First-principles data

When ZrTi2Ge (space group Cmcm) is calculated with r2SCAN, the distance between the nearest titanium and germanium atoms is 2.62 Å and the distance between the nearest zirconium and germanium atoms is 2.81 Å.